Calculated properties

We ran GGA-PBEsol on the (11-20) surface of molybdenum monophosphide (MoP) in P-6m2, #187 (8.0-Å-thick slab) and found that its surface energy is 2.74 J/m². We ran rigid-ion Morse (force field) on the (001) Al2O7Si2 surface in C2/c, #15 (4.4-Å-thick slab) and found that its surface energy is 2.35 J/m². When the (11-20) surface of MgCd2SeTe2 in P3m1 (4.5 Å film) is calculated with LDA (remark: doubtful: it includes the strain energy of another functional's geometry), the surface energy is 0.34 J/m². When the (11-20) surface of WC-type NbN in P-6m2 (7.3 Å film) is calculated with GGA-PBE (remark: doubtful: it includes the strain energy of another functional's geometry), the surface energy is 3.04 J/m². When the (100) BS3Sc surface in I-4m2, #119 (5.1-Å-thick slab) is calculated with GGA-PBEsol, the surface energy is 0.97 J/m². When the (11-20) Al3CuNi surface in P3m1, #156 (8.1-Å-thick slab) is calculated with SevenNet-l3i5 (machine-learned potential), the surface energy is 1.33 J/m². We ran GGA-PBEsol on the (001) SeTe11 surface in C2, #5 (17.7-Å-thick slab) and found that its surface energy is 0.50 J/m². We ran optB88-vdW on the (110) surface of InN in F-43m (7.1 Å film) (remark: doubtful: it includes the strain energy of another functional's geometry) and found that its surface energy is 1.57 J/m².